Calculated properties

Calculations on ordered Mg0.5Zn0.5Se (Pna21) with r2SCAN+D3(BJ) yield a hole mass (harmonic mean over directions) of 0.463 m_e.

With GFN1-xTB (tight binding), we obtain for In3P2As (Cm) an elastic Debye temperature of 231.1 K.

Calculations on KSnH (Ama2) (biaxially strained by -3% in the (001) plane) with LDA (remark: doubtful: it relaxed to a cell whose proportions differ from the given one's by over 8%) yield a volume of 24.3 Å³ per atom.

With LDA, we obtain for Li2CuAsS4 (I-42m) a lowest optical phonon at the zone centre (negative if imaginary) of 84.17 cm⁻¹.

Calculations on Gd3AlC (Pm-3m) (-3.6% biaxial strain in the (001) plane) with GGA-PBEsol yield a volume of 21.9 Å³ per atom.

Calculations on Ti2Pt2Ni2InAl (P-4m2) (P = 6 GPa) with MACE-MPA-0 (machine-learned potential) yield a volume of 14.4 Å³ per atom.

Calculations on Ta8Cu (I4/mmm) with HSE03 yield a density of states within about 0.2 eV of the Fermi level of 0.750 states/eV per atom.

With SevenNet-0 (machine-learned potential), we obtain for Zr3Pb (Cmcm) (remark: doubtful) a formation energy of -0.13 eV per atom.